[AFQMC on cohesion (with the RPA's size correction)] tetragonal ordered Sr₀.₅Ca₀.₅ClF (P4/nmm, #129): AFQMC cohesive energy = 4.87 eV/atom, correlation share of E_coh = 23 %
[AFQMC on cohesion (with the RPA's size correction)] hexagonal BaKP (P6̄2m, #189): AFQMC cohesive energy = 2.86 eV/atom, correlation share of E_coh = 48 %